Calculated properties

| Compound | Case | Theory | Remark | Log10 of the rate constant of the reaction from the adsorbed state in s⁻¹ (250 °C) |
|---|---|---|---|---|
| methylated amorphous SiO2 (a model of SiOCH), with 2.8 Si-CH3 and 1.4 OH per nm² | reaction C-H* + RuO4 → C-(RuO4·H)* at a full inhibitor layer of pivalic acid (bound by tBuCOOH + OH* → C5H9O2* + H2O; 0.7 per nm²), 1.45 nm² cell, gas at 10 Pa | transition-state theory on HSE06-D3(BJ)//r²SCAN+rVV10 | not checked against measurements; one patch of a glass that a learned potential made; the slab may have a lower form; with estimated vibrations | -1.2 |